Formula & Theory & Remark & Energy at the lower step edge relative to the terrace [eV] \\
\hline
single bismuth adatom at an A-type step, with its square microfacet, on Cu(111) & r2SCAN+rVV10 & - & -0.861 \\
a single Fe adatom at a B step (with a triangular microfacet) of Ag(111) & RPBE & - & -0.543 \\
a single Mn adatom at a B step (with a triangular microfacet) of Ru(0001) & r2SCAN+rVV10 & the program warned about an electronic state; the slab's magnetism may be an artefact & -0.509 \\
single zinc adatom at an A-type step, with its square microfacet, on Ir(111) & r2SCAN+rVV10 & - & -1.158 \\